| formula | functional | minimum atom–atom distance between film and substrate [Å] | interface dipole potential step ΔV [eV] |
|---|---|---|---|
| cubic ScAl$_3$(111) on rhombohedral Ba$_3$P$_2$O$_8$(0001) | r2SCAN+rVV10 | 2.20 | 3.38 |
| tetragonal MnPt(101) on TiO$_2$(100) [P4$_2$/mnm] | r2SCAN+rVV10 | 1.90 | -0.65 |
| I41/amd Mo2N(001) on Cmcm SnSe(010) | r2SCAN+rVV10 | 2.75 | 0.00 |
| cubic TbAs(100) on rhombohedral KHoS$_2$(10$\bar{1}$4) | r2SCAN+rVV10 | 2.78 | 0.89 |